According to DD-RSH-CAM, interstitial Zn in luzonite Ga3AlAs4 [P-43m] (an ordered alloy) has a nearest-neighbour Zn–As distance, charge state +2 of 2.49 Å.